First-principles data

## AlCl2I adsorbed on Al-terminated Al3Ti(110)
detailed balance with unit sticking on optB88-vdW//rev-vdW-DF2 results
remark: the same calculation in rev-vdW-DF2 missed its lab check on binding energies
log10(k<sub>des</sub>/s⁻¹) at 200 °C: -5.1
log10(k<sub>des</sub>/s⁻¹) at 300 °C: -1.3
log10(k<sub>des</sub>/s⁻¹) at 400 °C: 1.4

## (CH3)2NNH2 adsorbed on the Ir(111) surface
detailed balance with unit sticking on optB88-vdW//rev-vdW-DF2 results
remark: the same calculation in rev-vdW-DF2 missed its lab check on binding energies
log10(k<sub>des</sub>/s⁻¹) at 200 °C: -0.2
log10(k<sub>des</sub>/s⁻¹) at 300 °C: 3.0
log10(k<sub>des</sub>/s⁻¹) at 400 °C: 5.2

## BHI2 adsorbed on the Cu(111) surface
detailed balance with unit sticking on rev-vdW-DF2 results
remark: this method missed its lab check on binding energies; some starts fell apart, so it may be short-lived
log10(k<sub>des</sub>/s⁻¹) at 200 °C: 10.3
log10(k<sub>des</sub>/s⁻¹) at 300 °C: 11.3
log10(k<sub>des</sub>/s⁻¹) at 400 °C: 12.0

## H<sub>2</sub>/RuSi(110) (CsCl-type, Ru/Si-terminated)
detailed balance with unit sticking on rev-vdW-DF2 results
remark: this method missed its lab check on binding energies
log10(k<sub>des</sub>/s⁻¹) at 200 °C: 11.6
log10(k<sub>des</sub>/s⁻¹) at 300 °C: 12.1
log10(k<sub>des</sub>/s⁻¹) at 400 °C: 12.4

## adsorbed cyclopentadiene (C5H6) on Ru(0001)
detailed balance with unit sticking on optB88-vdW//rev-vdW-DF2 results
remark: the same calculation in rev-vdW-DF2 missed its lab check on binding energies
log10(k<sub>des</sub>/s⁻¹) at 200 °C: -5.5
log10(k<sub>des</sub>/s⁻¹) at 300 °C: -1.5
log10(k<sub>des</sub>/s⁻¹) at 400 °C: 1.3

## SiI<sub>2</sub> adsorbed on the Si-terminated (112) surface of tetragonal WSi<sub>2</sub>
detailed balance with unit sticking on r²SCAN+rVV10//rev-vdW-DF2 results
remark: the same calculation in rev-vdW-DF2 missed its lab check on binding energies; a pose with a barely broken bond is lower; some starts fell apart, so it may be short-lived
log10(k<sub>des</sub>/s⁻¹) at 200 °C: -11.8
log10(k<sub>des</sub>/s⁻¹) at 300 °C: -6.7
log10(k<sub>des</sub>/s⁻¹) at 400 °C: -3.2

## WO<sub>2</sub>F<sub>2</sub> on W(110)
detailed balance with unit sticking on RPBE//rev-vdW-DF2 results
remark: the same calculation in rev-vdW-DF2 missed its lab check on binding energies
log10(k<sub>des</sub>/s⁻¹) at 200 °C: -5.5
log10(k<sub>des</sub>/s⁻¹) at 300 °C: -1.5
log10(k<sub>des</sub>/s⁻¹) at 400 °C: 1.3

## Al(N(CH3)2)3 adsorbed on Al-terminated γ-TiAl(110)
detailed balance with unit sticking on r²SCAN+rVV10//rev-vdW-DF2 results
remark: the same calculation in rev-vdW-DF2 missed its lab check on binding energies; the slab's lower magnetic state isn't used
log10(k<sub>des</sub>/s⁻¹) at 200 °C: -10.4
log10(k<sub>des</sub>/s⁻¹) at 300 °C: -5.2
log10(k<sub>des</sub>/s⁻¹) at 400 °C: -1.6

## Ni(dmap)2 adsorbed on Al/Ni-terminated NiAl(110), dmap: 1-dimethylamino-2-propoxide
detailed balance with unit sticking on optB88-vdW//rev-vdW-DF2 results
remark: the same calculation in rev-vdW-DF2 missed its lab check on binding energies
log10(k<sub>des</sub>/s⁻¹) at 200 °C: -6.5
log10(k<sub>des</sub>/s⁻¹) at 300 °C: -2.4
log10(k<sub>des</sub>/s⁻¹) at 400 °C: 0.5

## Al(CH<sub>3</sub>)<sub>3</sub> on Mo(321)
detailed balance with unit sticking on RPBE//rev-vdW-DF2 results
remark: the same calculation in rev-vdW-DF2 missed its lab check on binding energies; some starts fell apart, so it may be short-lived
log10(k<sub>des</sub>/s⁻¹) at 200 °C: 4.8
log10(k<sub>des</sub>/s⁻¹) at 300 °C: 7.1
log10(k<sub>des</sub>/s⁻¹) at 400 °C: 8.7

## SiH<sub>3</sub>Br/C49-TiSi<sub>2</sub>(021) (Si-terminated, a < c < b)
detailed balance with unit sticking on r²SCAN+rVV10//rev-vdW-DF2 results
remark: the same calculation in rev-vdW-DF2 missed its lab check on binding energies; some starts fell apart, so it may be short-lived
log10(k<sub>des</sub>/s⁻¹) at 200 °C: 13.2
log10(k<sub>des</sub>/s⁻¹) at 300 °C: 13.6
log10(k<sub>des</sub>/s⁻¹) at 400 °C: 13.9

## RuI<sub>3</sub> on Al-terminated RuAl(100)
detailed balance with unit sticking on rev-vdW-DF2 results
remark: this method missed its lab check on binding energies; some starts fell apart, so it may be short-lived
log10(k<sub>des</sub>/s⁻¹) at 200 °C: -41.9
log10(k<sub>des</sub>/s⁻¹) at 300 °C: -31.4
log10(k<sub>des</sub>/s⁻¹) at 400 °C: -24.1